amorphous GaZnO_x (Ga/Zn = 2/1), Ga atom (bonded to 5 O at 1.85 to 2.03 Å), quenched sample no. 7, free of defects | HSE06 on r2SCAN geometries (remark: such values missed their lab check; a learned potential made the glass) | ⁷¹Ga quadrupolar coupling constant C_Q: 16.1 MHz
amorphous Ga-Zn oxide (Ga:Zn = 5:1), Ga atom (bonded to 4 O; 3.74 Å from the defect) at interstitial H (charge +1; as a hydroxyl; nearest metals Ga at 2.4 Å, Ga at 2.5 Å, Ga at 2.9 Å, Ga at 3.1 Å and Zn at 3.3 Å) | LAK on r2SCAN geometries (remark: such values missed their lab check; a learned potential made the glass; the sign means little, as η is near 1) | ⁷¹Ga quadrupolar coupling constant C_Q: -7.5 MHz